{"formula": "MnNiCl₄", "case": "2D slab", "xc": "HSE06", "electron affinity [eV]": 4.00}
{"formula": "CdI2-type MgCl₂", "case": "2D slab, 3 layers thick", "xc": "r2SCAN+D3(BJ)", "electron affinity [eV]": 1.83}
{"formula": "BaBiO₂Cl", "sg": "Cmcm", "case": "(100) slab, film thickness 5.8 Å", "xc": "r2SCAN+D3(BJ)", "electron affinity [eV]": 3.33}
{"formula": "theta-Al₂O₃", "case": "(100) slab, film thickness 11.6 Å", "xc": "HSE06@PBE", "electron affinity [eV]": 1.97, "lab value": "Al2O3 (phase not stated): electron affinity = 1.92 eV"}
{"formula": "AlSb", "case": "(110) slab, film thickness 4.4 Å", "xc": "PBE", "electron affinity [eV]": 3.71, "lab value": "electron affinity = 3.65 eV (single crystal, (110) face, photoelectric threshold minus gap)"}
{"formula": "ZrPtGe", "sg": "F4̄3m", "case": "(110) slab, film thickness 8.7 Å", "xc": "HSE06", "electron affinity [eV]": 3.80}
{"formula": "As₂Te₃", "case": "2D slab", "xc": "PBE+rVV10L", "electron affinity [eV]": 4.12}
{"formula": "GaP", "sg": "R3̄m", "case": "(112̄0) slab, film thickness 3.9 Å", "xc": "PBE+D3(BJ)", "electron affinity [eV]": 4.33, "lab value": "GaP (cubic, F-43m): electron affinity = 4 eV"}
{"formula": "PbO", "sg": "P4/nmm", "case": "2D slab, 1 ML", "xc": "LDA", "electron affinity [eV]": 2.33}
{"formula": "LiBiCl4", "sg": "C2/m", "case": "sheet, 2 layers", "xc": "LDA", "electron affinity [eV]": 4.86}
{"formula": "MoSeTe", "sg": "Pmn21", "case": "sheet, 2 layers", "xc": "rVV10", "remark": "doubtful", "electron affinity [eV]": 4.98}
{"formula": "GeSiO4", "sg": "P21", "case": "(001) surface, 7.0 Å film", "xc": "HSE06@PBE", "electron affinity [eV]": 4.81}
{"formula": "InAl₂N₂P", "sg": "P3m1", "case": "(112̄0) slab, film thickness 6.9 Å", "xc": "AM05", "electron affinity [eV]": 4.22}
{"formula": "alpha-cristobalite GeO2", "sg": "P41212", "case": "(001) surface, 9.0 Å film", "xc": "vdW-DF", "electron affinity [eV]": 5.70}
{"formula": "Na₂LiN₃O₆", "sg": "Imm2", "case": "(010) slab, film thickness 10.3 Å", "xc": "revPBE", "electron affinity [eV]": 2.55}
{"formula": "LaAgO2", "sg": "P63/mmc", "case": "(11-20) surface, 7.7 Å film", "xc": "PBE", "electron affinity [eV]": 1.85}